When SiC (P63mc) is measured, the thermal conductivity is 345 W/(m K) (4H, single crystal, along c, 300 K, semi-insulating). 4H-carborundum (temperature: 300) was studied in r²SCAN, where its lattice thermal conductivity along the c axis at room temperature (BTE, r2SCAN) equals 334.25 W/m·K.